Simulation summary

PdAl<sub>2</sub> (Fm-3m), after r2SCAN structural relaxation by r²SCAN + Boltzmann transport with a constant relaxation time (remark: this method missed its lab check on Hall coefficients for a constant mean free path) => ordinary weak-field Hall coefficient at 295 K (negative if electron-like) 0.741 ×10⁻¹⁰ m³/C
the reaction CH3* → CH2* + H* on W(110) by r²SCAN+rVV10//rev-vdW-DF2 (remark: not checked against measurements) => reaction energy (each species adsorbed separately) -0.52 eV
amorphous indium gallium zinc oxide with an atomic ratio of In:Ga:Zn = 5:1:6, O atom (of a hydroxyl; neighbours Zn at 2.01 Å (which has 4 O), In at 2.17 Å (5 O), Zn at 2.32 Å (5 O); H at 0.990 Å; 0.99 Å from the defect) at interstitial H (charge +1; as a hydroxyl; nearest metals Zn at 2.4 Å, Zn at 2.4 Å, In at 2.5 Å, Zn at 2.8 Å and In at 2.9 Å) by HSE06 ΔSCF on r²SCAN geometries (remark: a learned potential made the glass; without the cell's charged background, about 0.2 eV higher per unit of positive charge) => core-level O 1s binding-energy shift (relative to its element's mean in the defect-free film) 1.21 eV
ALD surface step Si<sub>2</sub>H<sub>6</sub>* + F* → SiH<sub>3</sub>SiH<sub>2</sub>* + HF* on Mo(110) with 7.1 nm⁻² of preadsorbed F, surface cell area 1.12 nm² by harmonic transition-state theory on r²SCAN+rVV10//rev-vdW-DF2 (remark: the same calculation in rev-vdW-DF2 missed its lab check on clean surfaces' barriers; the layer rearranges into a higher form than its reference, and a lower one may exist; an adsorbate has partly split; an adsorbed state may be short-lived; it may split as it lands) => log10 of the forward rate constant in s⁻¹ (200 °C, per site at unit coverages) -4.9, log10 of the forward rate constant in s⁻¹ (300 °C, per site at unit coverages) -1.6, log10 of the forward rate constant in s⁻¹ (400 °C, per site at unit coverages) 0.7